Computed values

monoclinic RbAg2F4 in P21/m was studied in r²SCAN, where its volume equals 16.4 Å3/atom. trigonal Cu3Nb2N3S in P3m1 was studied in r2SCAN+rVV10, where its net magnetic moment μ equals 0.00 μB/atom.